first intermediate in the aqueous cleavage of the Sc-O bond of Sc(OH)2(H2O)-OSc(OH)2(H2O) (a cluster model of Sc2O3) by H2O2 (keeping its O-O bond), 3 further explicit waters, etchant at 1 mol/L, a path on which the metal first binds the new group; at this point: with the bond whole and a new group other than water on the metal; B3LYP-D4/C-PCM; Sc(central)–O(leaving) bond length 2.103 Å
gaseous Sc(OEt)3⁻, doublet, anion of: triethoxoscandium; ωB97X-D3(BJ); centre-to-ligand Sc–O distance 1.932 Å; θ(O–Sc–O) 109 deg
third TS in the aqueous-phase Sc-O bond cleavage of Sc(OH)F(H2O)-OSc(OH)2(H2O) (a cluster model of Sc2O3) by H2O2 without breaking its O-O bond, 3 further explicit waters, etchant at 1 mol/L, a path on which the metal first binds the new group; at this point: Sc-O breaks; B3LYP-D4/C-PCM; Sc(central)–O(leaving) bond length 3.043 Å; abs(ν_imag) 100 1/cm
transition state 4 for HF2⁻-mediated Sc-O bond scission in ScF2(H2O)-OSc(OH)2(H2O), a cluster model of Sc2O3, in aqueous solution, 3 further explicit waters, etchant at 1 mol/L, a path on which the metal first binds the new group; at this point: Sc-O breaks; B3LYP-D4/C-PCM; Sc(central)–O(leaving) bond length 2.994 Å; abs(ν_imag) 104 1/cm